Calculated properties

At the vdW-DF2 level, a substitutional Hf impurity at the Sc site in AuBaSc [P4/nmm] (substitution level 1/8) (remark: doubtful: it includes the strain energy of another functional's geometry) shows a substitution energy E_sub of 0.79 eV.
According to HSE06, a substitutional Ta impurity at the W site in hafnium tungstate [P3̄m1] (substitution level 1/6) has a theoretical width of the largest electronic gap close to E_F of 3.708 eV, a theoretical ε(lowest unoccupied) − ε(highest occupied) of 1.579 eV, a net μ_spin per cell of 1 μB and a largest local spin magnetic moment μ_spin of 0.687 μB.
According to PBEsol, La₂Rh₂Zn [C2/c] has a theoretical energy gap of 0.00 eV.
According to SevenNet-0+D3(BJ) (machine-learned potential), a nanosheet of PtS₆Sn₂ [C2/m] (layer count 2) has an energy of cleavage of 0.39 J/m^2.
According to AM05, a substitutional Ni impurity at the Ir site in AlCoIrTi [F4̄3m] (substitution level 1/8) (remark: doubtful: it includes the strain energy of another functional's geometry) has a substitution energy E_sub of 0.87 eV.
According to r²SCAN, Ni substituting for V (site 2 of 2) in V4AuC2S [P-6m2] (1 in 16) has a unit-cell parameter a of 3.039 angstrom, a lattice constant c of 11.77 angstrom, an average nearest-neighbor distance at the 3-coordinate dopant site of 1.972 angstrom and a change in cell volume per atom of -0.313 %.
According to vdW-DF-C09, the (112̄0) surface of AuC₂SiV₄ [P6̄m2] (4.4 Å thick film) has a work function φ of 4.05 eV.
At the PBEsol level, antiperovskite Cr₃GaN [Pm3̄m] shows a DOS within ~0.4 eV of E_F of 1.050 states/eV per atom.
At the r²SCAN level, the (110) surface of Ru₂Ti₃W [P4/mmm] (4.3 Å thick film) shows a work function φ of 4.13 eV.
At the MACE-MPA-0 (machine-learned potential) level, a substitutional As impurity at the Hg site in cinnabar-type mercuric telluride (substitution level 1/12) shows a substitution energy E_sub of 0.57 eV.
At the OFR2 level, AgLaMgPd [R3m] (remark: doubtful: it includes the strain energy of another functional's geometry) shows an E_f of -0.49 eV atom⁻¹.
At the PET-OMAD-S (machine-learned potential) level, Ga3AlSeTe5 [Cm] (remark: without LO-TO splitting) shows a highest-frequency Γ mode without LO–TO splitting of 347 1/cm.
According to r²SCAN, the (110) surface of BiC₄Y₈ [C2/m] (6.9 Å thick film) has an E_vac − E_CBM of 2.88 eV.
At the PBEsol level, AsBa₃Ca₃P₅ [R3] shows a shear modulus (VRH average) of 26.91 GPa, an E_Hill of 67.76 GPa, a frequency of the highest optical mode at Γ in the computed cell of 390.1 1/cm, an energy relative to the composition-weighted average of BaCaAs₂ and BaCaP₂ in their P6̄m2 forms of 3.537 meV/atom, a ν_VRH of 0.259 and a v_L (polycrystal) of 4.718 km/s.
At the r²SCAN+D3(BJ)-ATM level, the (010) surface of MgCdSeTe [Cc] (4.4 Å film) shows an E_vac − E_CBM of 3.14 eV.
At the PBEsol level, GaSbSn₂ [I4̄2d] shows a C33 of 66.23 GPa, a C44 of 28.86 GPa, a ν_VRH of 0.278, an empirically estimated Vickers hardness of 3.461 GPa, a v_L (polycrystal) of 3.657 km/s and a polycrystalline transverse sound velocity of 2.028 km/s.
According to r²SCAN, a neutral Ga vacancy (4-fold site) in Ba2CuGa3Al4 [P-4m2] (30-atom cell) has a DOS within ~0.4 eV of E_F of 0.374 states/eV per atom.
According to PBEsol, Rh6Al2B [Fm-3m] (remark: without LO-TO splitting) has a highest-frequency Γ mode without LO–TO splitting of 697 1/cm.
According to HSE06, the (100) surface of LaFe2AlO6 [Imm2] (8.4 Å film) has a magnetization M of 1.00 Bohr magnetons per atom.
According to PBEsol, Al₄CuNiPt₄Ru₆ [I4/mmm] has a theoretical energy gap of 0.00 eV.
At the MVS level, magnesium boron nitride [P6₃/m] shows a hole conductivity effective mass (directional harmonic mean) of 1.962 m0.
According to PBEsol, a neutral missing Co atom (14-fold site) in Al₅Co₃Ru₂ [P4/mmm] (calculated in a cell of 40 atoms) has a DOS within ~0.4 eV of E_F of 0.574 states/eV per atom.
According to MACE-MPA-0 (machine-learned potential), a neutral missing Pt atom in LaPt₂Zn₂ [P4/mmm] (30-atom supercell, elemental reference states) has an E_f of 2.06 eV.
According to r²SCAN+SOC, the (101) surface of AlW [P4/nmm] (11.3 Å thick film) has a surface formation energy of 2.96 J/m^2.
At the PBEsol level, the (110) surface of GaSc₂Zn [Fm3̄m] (4.7 Å thick film) (remark: doubtful) shows a DOS within ~0.2 eV of E_F of 1.177 states/eV per atom.
According to HSE06, a neutral missing P atom (next to 3 Al and 1 In) in ordered In₀.₅Al₀.₅P₀.₅Sb₀.₅ [R3m] (calculated in a cell of 32 atoms) (remark: doubtful) has a net μ_spin per cell of 0.500 μB and a largest local spin magnetic moment μ_spin of 0.179 μB.
According to PET-OMat-S (machine-learned potential), a neutral missing In atom in CInZr₂ [R3̄m] (52-atom supercell, elemental reference states) has an E_f of 1.93 eV.
According to r²SCAN+SOC, the (100) surface of SrPdCuGe2 [I-4m2] (6.5 Å film) has a DOS within ~0.2 eV of E_F of 0.600 states/eV per atom.
According to HSE06, a substitutional Se impurity at the O site (next to 2 Ca and 3 Ti) in CaO₄Ti₂ [Cmcm] (substitution level 1/24) has a substitution energy E_sub of 5.95 eV.
At the MS-B86bl level, neutral O in an interstitial position in HfS₆TaZr [P312] (calculated in a cell of 27 atoms) shows a DOS within ~0.4 eV of E_F of 0.309 states/eV per atom.
According to optB88-vdW, AuIn₃Sr₂ [Cm] has a DOS within ~0.4 eV of E_F of 0.471 states/eV per atom.
At the HSE12 level, Pb3Sn2Se2Te3 [C2/m] shows a theoretical energy gap of 0.55 eV.